Simulation summary

Within r²SCAN, LiPuOSe (P4/nmm) is found to have a net magnetic moment of 1.2 μB/atom. Within r²SCAN, tetragonal Ca2 Ga7 Pt1 (P$\bar{4}$m2, tetragonal) is found to have a plasma frequency of 5.06 eV, a rms Fermi velocity of 8.50 ×10⁵ m/s, a resistivity times mean free path of 17.1 ×10⁻¹⁶ Ω m², a lowest plasma frequency of 3.11 eV, a highest plasma frequency of 5.80 eV and a resistivity times mean free path along best axis of 13.4 ×10⁻¹⁶ Ω m². Within r²SCAN, rhombohedral La2 Mg15 Sc2 (R$\bar{3}$m, rhombohedral) is found to have a volume of 25 Å³/atom. Within r²SCAN, Pr2O3 (Ia-3) is found to have a mean Bader basin volume (Pr) of 18.6 Å³ and a mean Bader basin volume (O) of 17.3 Å³. Within r²SCAN, monoclinic GaPO$_4$·H$_2$O (C2/c, monoclinic) is found to have a formation energy of -1.9 eV/atom. SrPd9Ge3 (C2/m) was studied in r²SCAN, where its permittivity at 633 nm (ε1) equals -6.7 and its permittivity at 633 nm (ε2) equals 20. Within HSE06, Ba2BiIrO6 (P-1) is found to have a calculated least direct gap of 1.31 eV. RbInICl (R3m) was studied in r²SCAN+rVV10, where its calculated band gap equals 2.9 eV. Within r²SCAN, Ti3P-type La$_3$Ge (P4$_2$/n, tetragonal) is found to have a states at the Fermi level per eV per atom of its element (La 5d) of 0.81, a states at the Fermi level per eV per atom of its element (La 4f) of 0.072, a states at the Fermi level per eV per atom of its element (Ge 4s) of 0.015 and a states at the Fermi level per eV per atom of its element (Ge 4p) of 0.16. Within r²SCAN+rVV10, orthorhombic Be1 Te1 Zr1 (Cmmm, orthorhombic) is found to have a formation energy of -0.7 eV/atom. Within r²SCAN, cubic Cr2 Rh1 (Fd$\bar{3}$m, cubic) is found to have a bulk modulus of 271 GPa. Within r²SCAN, Pd2Pt6B (Fm-3m) is found to have a mean Bader basin volume (Pd) of 14.5 Å³, a mean Bader basin volume (Pt) of 16.2 Å³ and a mean Bader basin volume (B) of 4.6 Å³.